With r²SCAN on HSE06 geometries, we obtain for Sc on Hf's site next to W on Hf's site in HfZrO4 (Pc) (polar orthorhombic phase, Hf and Zr in alternate (001) planes, charge 0, spin 1/2, about C1 symmetry, nucleus: Hf with 7 O at 2.03 to 2.26 Å, 3.8 Å from the atom with the most spin) a ∫(ρ↑ − ρ↓) dV over the atom's Voronoi cell of 0.003 electrons.
With r²SCAN-D4//ωB97X-D3(BJ), we obtain for the gas-phase dissociative ionization e⁻ + Co(EtCp)(OH) → Co(OH)⁺ + EtCp + 2 e⁻ (remark: not checked against measurements) a thermochemical onset at 0 K of 11.50 eV.